- MoVS2Se2 in P-6m2: optB88-vdW electronic density of states near the Fermi level (within about 0.2 eV) 0.390 states/eV per atom, spin polarisation of the electronic states near the Fermi level -48.31 %, largest local spin magnetic moment μ_spin 0.691 μ_B
- CoPd in No. 65: DFT (PBEsol) electronic density of states near the Fermi level (within about 0.2 eV) 0.991 states/eV per atom, spin polarisation of the electronic states near the Fermi level -73.27 %, largest local spin magnetic moment μ_spin 1.886 μ_B [lab value: CoPd (phase not stated): ordered moment = 1.97 μB (for Co, neutron diffraction)]